When AlGaInN3 (Cc) is calculated with WC (remark: doubtful: it includes the strain energy of another functional's geometry), the excess enthalpy over a mechanical mixture of Cc GaAl2N3 and Cc GaIn2N3 is 11.62 meV per atom.